With PET-OMat-S (machine-learned potential), we obtain for orthorhombic Ir4VW3 (Imm2, no. 44) (remark: doubtful: the cell and its end members may not have kept one structure) a ΔE_mix vs. Cmmm VIr and Cmmm WIr of 15.44 meV/atom.